Computed values

formula & space group & functional & result \\
\hline
C₁₂H₁₆Br₂MnN₈ & C2/c & r2SCAN+rVV10 shifted to the HSE06 gap & zero-frequency electronic refractive index 1.70; high-frequency relative permittivity 2.88; real refractive index (589 nm) 1.72; zero-frequency electronic birefringence Δn(0) 0.086; birefringence Δn at 589 nm 0.091; νd 43 \\
MnNi₂Ga₃ & P4/mmm & r2SCAN & bulk elastic modulus 137 GPa \\
C₄H₄ClN₃ & P2₁/c & r2SCAN+rVV10 & C 2p orbital occupancy per atom 2.5; occupied C 2p band center relative to the valence band maximum -5.62 eV; H 1s orbital occupancy per atom 0.6; occupied H 1s band center relative to the valence band maximum -6.89 eV; N 2p orbital occupancy per atom 3.6; occupied N 2p band center relative to the valence band maximum -4.63 eV \\
Ti5TaAl2 & Pbam & r2SCAN & log-log slope of magnetic moment versus volume 14.5; bulk modulus (K) 122 GPa \\
L12 FePd₃ & Pm3̄m & r2SCAN & Fermi-level density of states 0.46 per eV per atom \\
Zn5Al2S8 & I-4m2 & r2SCAN & r2SCAN band gap without spin-orbit coupling 2.95 eV \\
Ba₂Ag₃Au & Fmmm & r2SCAN & interband part of Im ε(ω) at a photon energy of 0.5 eV 25; interband part of Im ε(ω) at a photon energy of 0.75 eV 25; interband part of Im ε(ω) at a photon energy of 1 eV 14; interband part of Im ε(ω) at a photon energy of 1.25 eV 15; interband part of Im ε(ω) at a photon energy of 1.5 eV 20; interband part of Im ε(ω) at a photon energy of 2 eV 11 \\
TaNbCrFe & P4mm & r2SCAN & G 73.5 GPa; Young's modulus E 196 GPa; Poisson's coefficient ν 0.33; density 10.9 g/cm3; bulk modulus (K) 195 GPa; universal anisotropy index A^U 0.59 \\